Computed values

[r2SCAN meta-GGA] trigonal Na2TiF6 in P-31m, neutral Na interstitial, 27-atom cell: maximum host-atom displacement Δr_max = 1.844 Å
[r2SCAN meta-GGA] cubic perovskite TlMnCl3 in Pm-3m, neutral Li interstitial, 30-atom cell: maximum host-atom displacement Δr_max = 0.734 Å
[r2SCAN meta-GGA] monoclinic CaPt3P in C2/m, neutral Pt vacancy (12-fold site), 30-atom cell: maximum host-atom displacement Δr_max = 0.104 Å
[r2SCAN meta-GGA] Ca3Au2Zn9 in C2/m, neutral Au interstitial, 28-atom cell: maximum host-atom displacement Δr_max = 2.005 Å
[r2SCAN meta-GGA] Z-phase NbCrN, neutral N interstitial, 24-atom cell: maximum host-atom displacement Δr_max = 0.275 Å
[r2SCAN meta-GGA] rhombohedral Ca2Pt3Zn in R-3m, neutral H interstitial, 24-atom cell: maximum host-atom displacement Δr_max = 0.132 Å
[r2SCAN+D3(BJ)] hexagonal ZrSSe in P63mc, neutral O interstitial, 24-atom cell: maximum host-atom displacement Δr_max = 1.293 Å
[GGA-PBEsol] rhombohedral LaCr4Se8 in R-3m, neutral H interstitial, 26-atom cell: maximum host-atom displacement Δr_max = 0.124 Å
[GGA-PBEsol] Zr3HfO8 in Pmm2, neutral Hf interstitial, 24-atom cell: maximum host-atom displacement Δr_max = 0.287 Å
[r2SCAN meta-GGA] trigonal Mg3Y3CuZnGa in P3, neutral Ga interstitial, 27-atom cell: maximum host-atom displacement Δr_max = 2.886 Å
[r2SCAN meta-GGA] WCr4 in I4/m, neutral H interstitial, 25-atom cell: maximum host-atom displacement Δr_max = 0.078 Å
[r2SCAN meta-GGA] cubic TaZn7 in Fm-3m, neutral O interstitial, 32-atom cell: maximum host-atom displacement Δr_max = 0.164 Å
[r2SCAN meta-GGA] hexagonal La3Pt2NiZn3 in P-62m, neutral Pt interstitial, 27-atom cell: maximum host-atom displacement Δr_max = 2.433 Å
[r2SCAN meta-GGA] rhombohedral Ba2Au3 in R-3m, neutral O interstitial, 35-atom cell: maximum host-atom displacement Δr_max = 0.436 Å
[r2SCAN meta-GGA] triclinic Na4TiO4 in P-1, neutral O vacancy (site 4 of 4), 36-atom cell: maximum host-atom displacement Δr_max = 0.111 Å
[r2SCAN meta-GGA] tetragonal MnNi14As in P4/mmm, neutral O interstitial, 32-atom cell: maximum host-atom displacement Δr_max = 0.141 Å